Simulation summary

Task: estimate the r²SCAN shifted to the HSE06 gap result for Mn1 N3 Zn2 [Cmc21, No. 36].
Answer: long-wavelength index of refraction 3.05, clamped-ion dielectric permittivity ε(∞) 9.32, real part of the complex refractive index at 589 nm 3.50, Δn (long-wavelength limit) 0.264, double refraction for 589 nm light 0.286 and direct-transition absorption onset at α = 1 × 10⁴ cm⁻¹ 1.59 eV

Task: estimate the r²SCAN shifted to the HSE06 gap + spin-orbit coupling result for BiPS4 [Ibca].
Answer: long-wavelength index of refraction 2.84, clamped-ion dielectric permittivity ε(∞) 8.08, real part of the complex refractive index at 589 nm 3.44, Δn (long-wavelength limit) 0.061, double refraction for 589 nm light 0.203 and direct-transition absorption onset at α = 1 × 10⁴ cm⁻¹ 1.99 eV

Task: estimate the r²SCAN shifted to the HSE06 gap + spin-orbit coupling result for At2 Cl1 [C2, No. 5].
Answer: long-wavelength index of refraction 2.72, clamped-ion dielectric permittivity ε(∞) 7.42, real part of the complex refractive index at 589 nm 3.46, Δn (long-wavelength limit) 1.046, double refraction for 589 nm light 1.780 and direct-transition absorption onset at α = 1 × 10⁴ cm⁻¹ 1.55 eV

Task: estimate the r²SCAN shifted to the HSE06 gap + spin-orbit coupling result for Bi1 Li2 Sb1 Te4 [P2/m, No. 10].
Answer: long-wavelength index of refraction 4.40, clamped-ion dielectric permittivity ε(∞) 19.4, real part of the complex refractive index at 589 nm 5.48, Δn (long-wavelength limit) 0.435, double refraction for 589 nm light 0.494 and direct-transition absorption onset at α = 1 × 10⁴ cm⁻¹ 0.75 eV

Q: What does r²SCAN+U shifted to the HSE06 gap give for K2UBr2Cl4 [C2/m]?
A: The long-wavelength index of refraction is 1.68, the clamped-ion dielectric permittivity ε(∞) is 2.83, the real part of the complex refractive index at 589 nm is 1.71, the Δn (long-wavelength limit) is 0.028, the double refraction for 589 nm light is 0.032 and the reciprocal dispersive power is 33.

Task: estimate the r²SCAN shifted to the HSE06 gap result for Cu1 Ge2 Nd2 O8 [Cm, No. 8].
Answer: long-wavelength index of refraction 1.86, clamped-ion dielectric permittivity ε(∞) 3.46, real part of the complex refractive index at 589 nm 1.89, Δn (long-wavelength limit) 0.087, double refraction for 589 nm light 0.098 and reciprocal dispersive power 44

Q: What does r²SCAN+rVV10 shifted to the HSE06 gap give for C3H5N5 [P21/c, No. 14]?
A: The long-wavelength index of refraction is 1.79, the clamped-ion dielectric permittivity ε(∞) is 3.21, the real part of the complex refractive index at 589 nm is 1.83, the Δn (long-wavelength limit) is 0.448, the double refraction for 589 nm light is 0.498 and the reciprocal dispersive power is 28.

Q: What does r²SCAN shifted to the HSE06 gap give for RbNb3O6(TeO3)2 [Pbcm]?
A: The long-wavelength index of refraction is 2.10, the clamped-ion dielectric permittivity ε(∞) is 4.39, the real part of the complex refractive index at 589 nm is 2.16, the Δn (long-wavelength limit) is 0.102, the double refraction for 589 nm light is 0.115 and the reciprocal dispersive power is 23.

Task: estimate the r²SCAN shifted to the HSE06 gap result for Bi4 O11 V2 [P-1, No. 2].
Answer: long-wavelength index of refraction 2.33, clamped-ion dielectric permittivity ε(∞) 5.41, real part of the complex refractive index at 589 nm 2.43, Δn (long-wavelength limit) 0.076, double refraction for 589 nm light 0.101 and reciprocal dispersive power 16
In the lab, Bi2VO5.5 (alloy) shows a refractive index of 2.42 (visible range, exact wavelength not stated; sol-gel film annealed at 650 C, spectroscopic ellipsometry).

Task: estimate the r²SCAN+rVV10 shifted to the HSE06 gap result for C15H11Cl2NOS [P-1, No. 2].
Answer: long-wavelength index of refraction 1.84, clamped-ion dielectric permittivity ε(∞) 3.38, real part of the complex refractive index at 589 nm 1.89, Δn (long-wavelength limit) 0.195, double refraction for 589 nm light 0.220 and reciprocal dispersive power 23

Task: estimate the r²SCAN shifted to the HSE06 gap result for EuAl3(BO3)4 [C2].
Answer: long-wavelength index of refraction 1.75, clamped-ion dielectric permittivity ε(∞) 3.06, real part of the complex refractive index at 589 nm 1.80, Δn (long-wavelength limit) 0.110, double refraction for 589 nm light 0.156 and reciprocal dispersive power 11

Task: estimate the r²SCAN shifted to the HSE06 gap result for H8 Mg2 Mn1 Sr1 [P-3m1, No. 164].
Answer: long-wavelength index of refraction 1.97, clamped-ion dielectric permittivity ε(∞) 3.89, real part of the complex refractive index at 589 nm 2.05, Δn (long-wavelength limit) 0.051, double refraction for 589 nm light 0.084 and direct-transition absorption onset at α = 1 × 10⁴ cm⁻¹ 2.95 eV

Task: estimate the r²SCAN+rVV10 shifted to the HSE06 gap result for Ba3SeS2 [P-3m1].
Answer: long-wavelength index of refraction 2.13, clamped-ion dielectric permittivity ε(∞) 4.54, real part of the complex refractive index at 589 nm 2.24, Δn (long-wavelength limit) 0.002, double refraction for 589 nm light 0.001 and reciprocal dispersive power 13

Q: What does r²SCAN+rVV10 shifted to the HSE06 gap give for Cl1 Pm1 Se1 [P21/m, No. 11]?
A: The long-wavelength index of refraction is 2.28, the clamped-ion dielectric permittivity ε(∞) is 5.19, the real part of the complex refractive index at 589 nm is 2.40, the Δn (long-wavelength limit) is 0.188, the double refraction for 589 nm light is 0.262 and the reciprocal dispersive power is 13.

Task: estimate the r²SCAN shifted to the HSE06 gap result for CsInMo2O8 [P-3m1].
Answer: long-wavelength index of refraction 1.78, clamped-ion dielectric permittivity ε(∞) 3.15, real part of the complex refractive index at 589 nm 1.81, Δn (long-wavelength limit) 0.031, double refraction for 589 nm light 0.033 and reciprocal dispersive power 33

Task: estimate the r²SCAN shifted to the HSE06 gap result for Bi3O4F [R-3m].
Answer: long-wavelength index of refraction 2.32, clamped-ion dielectric permittivity ε(∞) 5.40, real part of the complex refractive index at 589 nm 2.42, Δn (long-wavelength limit) 0.052, double refraction for 589 nm light 0.057 and reciprocal dispersive power 19

Q: What does r²SCAN+U shifted to the HSE06 gap give for AgNi(CO3)2 [C2/c]?
A: The long-wavelength index of refraction is 2.24, the clamped-ion dielectric permittivity ε(∞) is 5.01, the real part of the complex refractive index at 589 nm is 2.25, the Δn (long-wavelength limit) is 0.657, the double refraction for 589 nm light is 1.041 and the direct-transition absorption onset at α = 1 × 10⁴ cm⁻¹ is 1.83 eV.

Q: What does r²SCAN shifted to the HSE06 gap give for Ag2 Al2 S3 Se1 [C2, No. 5]?
A: The long-wavelength index of refraction is 2.31, the clamped-ion dielectric permittivity ε(∞) is 5.33, the real part of the complex refractive index at 589 nm is 2.41, the Δn (long-wavelength limit) is 0.068, the double refraction for 589 nm light is 0.074 and the reciprocal dispersive power is 16.

Q: What does r²SCAN shifted to the HSE06 gap give for Br2 F6 Nb1 Tl3 [P-3m1, No. 164]?
A: The long-wavelength index of refraction is 1.96, the clamped-ion dielectric permittivity ε(∞) is 3.85, the real part of the complex refractive index at 589 nm is 2.04, the Δn (long-wavelength limit) is 0.135, the double refraction for 589 nm light is 0.158 and the reciprocal dispersive power is 15.

Task: estimate the r²SCAN+rVV10 shifted to the HSE06 gap result for P1 S4 Sr1 Tl1 [Pnma, No. 62].
Answer: long-wavelength index of refraction 2.30, clamped-ion dielectric permittivity ε(∞) 5.29, real part of the complex refractive index at 589 nm 2.41, Δn (long-wavelength limit) 0.081, double refraction for 589 nm light 0.102 and reciprocal dispersive power 16

Task: estimate the r²SCAN shifted to the HSE06 gap result for Ce2 N5 P1 Sr1 [I4/mcm, No. 140].
Answer: long-wavelength index of refraction 3.04, clamped-ion dielectric permittivity ε(∞) 9.24, real part of the complex refractive index at 589 nm 3.87, Δn (long-wavelength limit) 0.223, double refraction for 589 nm light 0.538 and direct-transition absorption onset at α = 1 × 10⁴ cm⁻¹ 1.84 eV

Q: What does r²SCAN+rVV10 shifted to the HSE06 gap give for C15H13ClN4O4 [P-1, No. 2]?
A: The long-wavelength index of refraction is 1.79, the clamped-ion dielectric permittivity ε(∞) is 3.20, the real part of the complex refractive index at 589 nm is 1.86, the Δn (long-wavelength limit) is 0.456, the double refraction for 589 nm light is 0.565 and the reciprocal dispersive power is 14.

Task: estimate the r²SCAN shifted to the HSE06 gap result for Bi2 Ca1 O5 [P21/c, No. 14].
Answer: long-wavelength index of refraction 2.09, clamped-ion dielectric permittivity ε(∞) 4.36, real part of the complex refractive index at 589 nm 2.48, Δn (long-wavelength limit) 0.244, double refraction for 589 nm light 0.875 and direct-transition absorption onset at α = 1 × 10⁴ cm⁻¹ 2.16 eV

Q: What does r²SCAN shifted to the HSE06 gap give for Cs5 O6 Os1 [C2/m, No. 12]?
A: The long-wavelength index of refraction is 2.15, the clamped-ion dielectric permittivity ε(∞) is 4.61, the real part of the complex refractive index at 589 nm is 2.15, the Δn (long-wavelength limit) is 0.134, the double refraction for 589 nm light is 0.271 and the direct-transition absorption onset at α = 1 × 10⁴ cm⁻¹ is 1.29 eV.